DFT results

We ran DFT-r2SCAN on CrFeCoSi (space group F4̄3m, #216) and found that its mean atomic volume is 11 Å^3/atom.
When Zn3InGaS6 (space group R3m) is calculated with DFT (LDA), the mean atomic volume is 20 Å^3/atom.
We ran DFT-HSE06 on NbZrAg (space group I4mm, #107) and found that its N(E) within ~0.2 eV of EF is 0.649 states/eV per atom and its average band velocity magnitude at EF is 3.922 10⁵ m/s.
When Rb2KNa3F6 (space group C2) is calculated with r²SCAN+D3(BJ) (remark: doubtful: it includes the strain energy of another functional's geometry), the energy of mixing ΔE_mix (reference states: RbNa₂F₃ and RbK₂F₃, both in space group Immm) is 17.08 meV/atom.
We ran DFT-HSE06 on Ni₃Cu (space group I4/mmm, #139) and found that its magnetization M is 0.6 μ_B/atom.
When CdPb3Sn2Se4Te2 (space group C2) is calculated with DFT-r2SCAN, the CBM effective mass is 0.23 m₀.
We ran r²SCAN+SOC on Pd₃AuInSn (space group P3m1, #156) and found that its calculated electronic band gap is 0.0 eV.
When Sr3Ca3CoCu2Al3 (space group Cm) (at 0.5 GPa) is calculated with DFT-PBEsol, the mean atomic volume is 29 Å^3/atom.
When Al₄As₂PSb (space group I4̄, #82) is calculated with PET-OMAD-S+D3(BJ) (machine-learned potential), the minimum optical phonon frequency ω_min at the Γ point (imaginary modes negative) is 81.39 cm⁻¹.
We ran AM05 on Ti₆Al₃C₂N (space group Cm, #8) and found that its mean atomic volume is 13 Å^3/atom.
We ran SOGGA11 on Al₂BiSbO₈ (space group Immm, #71) and found that its longitudinal sound velocity vl (polycrystalline) is 6.925 km/s, its transverse wave speed cT in a polycrystalline solid is 4.064 km/s and its θD from elastic constants is 604.2 K.
We ran G0W0+BSE on MgZnO2 (space group P4/mmm) (3 + 3 superlattice) and found that its index of refraction n at a wavelength of 589 nm accounting for electron-hole attraction is 1.904.